Calculated properties

## amorphous Ga2O3, O atom (bonded to 3 Ga at 1.83 to 2.26 Å), no defects, quench #6
r2SCAN with semicore states results
remark: such values missed their lab check; a learned potential made the glass
quadrupole coupling C_Q of ¹⁷O: 5.35 MHz

## the reaction cyclo[CH(O)CHCHCH2CHCH]* → cyclo[CH(O)CHCHCHCHCH]* + H* on Ir(100)
harmonic transition-state theory on RPBE//rev-vdW-DF2 results
log10 of the forward rate constant in s⁻¹ (200 °C): 6.9
log10 of the forward rate constant in s⁻¹ (300 °C): 8.0
log10 of the forward rate constant in s⁻¹ (400 °C): 8.9
log10 of the backward rate constant in s⁻¹ (300 °C, per site at unit coverages): 4.3

## amorphous oxide of Ga and Zn in the atomic ratio 2:1, H atom (neighbours Ga at 1.66 Å (which has 3 O), Ga at 1.79 Å (3 O); nearest O at 2.52 and 2.67 Å) at an O vacancy holding one H (charge 0; as H on metal; the missing O was bonded to 3 Ga; nearest metals Ga at 1.7 Å, Ga at 2.0 Å, Ga at 2.0 Å, Zn at 3.5 Å and Ga at 3.5 Å)
DFT (r2SCAN) results
remark: not checked against measurements; a learned potential made the glass; this form is never the stable one in HSE06
isotropic ¹H hyperfine coupling: 138 MHz
principal ¹H hyperfine value (smallest in size): 127 MHz
principal ¹H hyperfine value (middle in size): 128 MHz
principal ¹H hyperfine value (largest in size): 159 MHz

## the gas-phase reaction Ru(cyclo[CHCHCHCHN])(EtCp) + Si(CH3)(OSiH3)3 → Ru(cyclo[CHCHCHCHN])(CH3) + Si(OSiH3)3(cyclo[C(CH2CH3)CHCHCHCH]), second reactant: a molecular model of a methyl; surface modeled: a low-k organosilicate
r2SCAN-D4//ωB97X-D3(BJ) results
remark: not checked against measurements
transition-state enthalpy at 298 K (relative to the separated reactants, singlet path, step 1 of 2): 232.4 kJ/mol

## amorphous Ga-Zn oxide (Ga:Zn = 1:2), O atom (bonded to 4 Zn; 2.98 Å from the defect) at an O vacancy with one H 2.4 Å away (charge -1; as H on metal; the missing O was bonded to 1 Ga and 3 Zn; the metals nearest to the vacant site are Zn at 1.6 Å, Ga at 1.8 Å, Zn at 2.0 Å, Zn at 2.5 Å and Zn at 3.5 Å)
DFT (r2SCAN) results
remark: not checked against measurements; a learned potential made the glass; metals trap two of the electrons, and in HSE06 such forms are almost never as stable as charge +1; without the cell's charged background, about 0.2 eV higher per unit of positive charge; with the core hole its sign may differ
initial-state O 1s binding-energy shift (relative to its element's mean in the defect-free film): -0.15 eV
initial-state O 1s binding-energy shift (relative to the same atom without the defect): -0.09 eV

## product complex of the gas-phase protonolysis WBr5 + HN(CH3)2 → W(N(CH3)2)Br4 + HBr, S = 1/2
PBE0-D3(BJ)//ωB97X-D3(BJ) results
remark: not checked against measurements; strong spin-orbit coupling is left out
enthalpy at 298 K relative to the separated reactants: -27.2 kJ/mol

## SiO2 (amorphous, surface OH: 4.1 nm⁻²), band of the bend of OH bonded to Si (mixed with the motion of the slab's own bonds; the higher in wavenumber of 2 such; one mode per cell) at the reacting site before the step O-H* + SiCl4 → O-SiCl3* + HCl, in-plane cell area of 1.5 nm²
rev-vdW-DF2 results
remark: such values missed their lab check in r2SCAN+rVV10; one small patch, and a learned potential made the glass; less sure, as it couples to atoms that were held
harmonic wavenumber: 852 cm-1

## WF6(thf) → WF6 + thf in the gas phase, thf: tetrahydrofuran
PBE0-D3(BJ)//ωB97X-D3(BJ) results
remark: not checked against measurements
bond dissociation energy at 0 K: 0.17 eV

## clean bixbyite In2O3(111), top In atom (originally bonded to 5 O) carrying 1 OCH3 (the surface has 1 H on its O atoms), surface area of 1.78 nm² per cell
r2SCAN+rVV10 results
remark: a state may be metastable
outward displacement of the In atom: -0.07 Å
number of the In atom's remaining bonds to the surface: 4

## gas-phase reaction Al(CH3CH(CH3)O)(CH3)2 + Si(OH)2(OSiH3)2 → Al(OSi(OH)(OSiH3)2)(CH3CH(CH3)O)(CH3) + CH4, second reactant: a molecular model of a geminal silanol; surface modeled: silica
ωB97M-V//ωB97X-D3(BJ) results
remark: not checked against measurements; the new group bends back onto the metal, which a surface may not allow
Gibbs energy of reaction at 300 °C and 1 bar: -128.4 kJ/mol
Gibbs energy of reaction at 400 °C and 1 bar: -118.3 kJ/mol

## reaction Al(N(CH3)2)2(iPr-amd)* → Al(N(CH3)2)2* + iPr-amd* on Al-terminated Ni2Al3(10-11), iPr-amd: N,N'-diisopropylacetamidinate
optB88-vdW//rev-vdW-DF2 results
remark: this method puts whole depositions too far uphill
reaction energy (each species adsorbed separately): -0.77 eV

## organosilicate glass (SiCOH) with CH3/Si = 1 (Si22C22O33H66 model), reaction Si-CH3 + CH3OH → Si-OCH3 + CH4 of one molecule with one Si-CH3 bond, at one 1.85 Å bond picked for a low product, with the attacked Si bonded to 3 O and 1 C, and the leaving C to 3 H and 1 Si at angles of 111°, 111° and 112° to the bond, with the molecule beside it, before it reacts
r2SCAN+rVV10 results
remark: the glass is a bond-switching model
Bader charge of the attacked Si: 3.16 e
Bader charge of the leaving C: -0.84 e
Bader charge of the molecule's O: -1.18 e
Bader charge of the transferred H: 0.61 e

## clean Rh(111), band of the antisymmetric Rh-O stretch of O bonded to three Rh (4 modes per cell) at the reacting site after the step O2 → O* + O* (O2 dissociates at its O-O bond), in-plane cell area of 1.0 nm²
rev-vdW-DF2 results
remark: such values missed their lab check in r2SCAN+rVV10; the product may have lower forms
harmonic wavenumber (intensity-weighted mean): 372 cm-1

## near-interface V_S–H defect in an a-Al2O3/ML MoS2 stack, defect depth 1.5 Å from interface 1, host monolayer MoS2
r2SCAN+rVV10 results
remark: one site in one model; not checked against measurements
passivation reaction energy (negative if exothermic) exchanging atoms with H2 molecules (Fermi level at mid-gap of monolayer MoS2): -0.37 eV

## monoclinic HfO2 (space group P21/c), W on Hf's site next to interstitial H, charge +1, spin 1, about C1 symmetry, nucleus: Hf with 7 O at 2.03 to 2.27 Å, 3.45 Å from the atom with the most spin
hybrid DFT (HSE06) results
net spin on the atom (in its Voronoi cell): 0.003 electrons
net d spin on the atom (in its PAW sphere): 0.002 electrons

## Ru2Al3 (space group I4/mmm), Cr dissolved, rich limits from the elemental reference phases or the onset of spontaneous vacancy formation, neglecting secondary compound phases
RPBE on r2SCAN geometries results
remark: the same calculation in r2SCAN missed its lab check; this route is in doubt
equilibrium activation energy of diffusion by Ru vacancies, from its most stable site (Ru-rich): 6.15 eV
equilibrium activation energy of diffusion by Al vacancies, from its most stable site (Ru-rich): 2.34 eV
equilibrium activation energy of diffusion by Ru vacancies, from its most stable site (Al-rich): 3.49 eV
equilibrium activation energy of diffusion by Al vacancies, from its most stable site (Al-rich): 5.29 eV

## clean Cu(111), one impact of a neutral 50 eV Ar atom, θi = 30° from the normal, impact parameters b1 = 0.53 Å and b2 = 1.92 Å (both top-layer Cu), Ts = 0 K, depth = 0 at the topmost host atom, negative above
r2SCAN molecular dynamics results
remark: one trajectory, not a mean
kinetic energy of the slab (at 149.7 fs): 10.11 eV
kinetic energy of the slab (at 526.4 fs): 5.09 eV

## HfF4 + (CH3)2NNH2 → Hf(CH3N(CH3)NH)F3 + HF (protonolysis, gas phase)
collision-limit rate theory on ωB97M-V//ωB97X-D3(BJ) results
remark: this method missed its lab check on rates; no saddle was found, and the real rate may be far lower
log10 of an upper bound on the reaction probability per collision (100 °C, high-pressure limit): -7.9
log10 of an upper bound on the reaction probability per collision (200 °C, high-pressure limit): -6.4
log10 of an upper bound on the reaction probability per collision (300 °C, high-pressure limit): -5.5
log10 of an upper bound on the reaction probability per collision (400 °C, high-pressure limit): -4.8

## diamond cubic elemental silicon (space group Fd-3m), defect pair of a substitutional gold atom and an interstitial chromium atom, total magnetic moment 3 μB for q = 0 and 4 μB for q = -1
hybrid DFT (HSE06) results
remark: such energies were too low in their lab check
vertical photoionization energy (electron release from charge -1): 0.23 eV
vertical emission energy if radiative (hole capture at charge -1): 0.91 eV
vertical photoionization energy (hole release from charge 0): 1.11 eV

## gaseous ZrHCl3, name: trichlorohydridozirconium
G0W0@ωB97X-D3(BJ)//ωB97X-D3(BJ) results
remark: not checked against measurements
binding energy of occupied level 1 (counted from the highest, with levels of like energy grouped): 11.6 eV
binding energy of occupied level 2 (counted from the highest, with levels of like energy grouped): 12.2 eV
binding energy of occupied level 3 (counted from the highest, with levels of like energy grouped): 12.5 eV
binding energy of occupied level 4 (counted from the highest, with levels of like energy grouped): 12.9 eV
binding energy of occupied level 5 (counted from the highest, with levels of like energy grouped): 13.6 eV
binding energy of occupied level 6 (counted from the highest, with levels of like energy grouped): 24.9 eV

## monoclinic zirconium oxide (space group P21/c), defect pair of a lanthanum-for-zirconium substitution and a scandium-for-zirconium substitution, charge -1, spin 1/2, about C1 symmetry, nucleus: La with 7 O at 2.25 to 2.48 Å, part of the defect, 2.37 Å from the atom with the most spin
PBEsol on HSE06 geometries results
remark: this charge is never the stable one; the isotropic part lacks core polarization
isotropic ¹³⁹La hyperfine coupling a: 111 MHz
axial ¹³⁹La hyperfine coupling b (A∥ = a + 2b): 40.0 MHz

## ScPtGa (space group Pnma)
DFT (PBEsol) results
remark: not checked against measurements
ballistic conductance per area (across the (111) plane): 0.597 ×10¹⁵ S/m²
ballistic conductance per area (mean over all planes): 0.568 ×10¹⁵ S/m²

## diamond-cubic germanium (space group Fd-3m), defect pair of a substitutional carbon atom and an interstitial hydrogen atom, at the measured lattice, charge 0, spin 1/2, about C3v symmetry, nucleus: Ge with 4 Ge at 2.41 to 2.45 Å, 2.41 Å from the atom with the most spin, mean of 3 alike
r2SCAN on HSE06 geometries results
net spin on the atom (in its Voronoi cell): 0.018 electrons

## Ru substituting for Al at the coincidence interface of Al3Sc(111) with N-terminated TiN(111), one solute atom per 0.87 nm², matched at 1:4 surface cells, rotated by 0°, TiN strained by -3.4% and -3.4%
RPBE results
remark: not checked against measurements; an idealized interface, with no sites tried inside the TiN
segregation energy from a substitutional site in bulk Al3Sc (negative if bound) (most stable site): -0.08 eV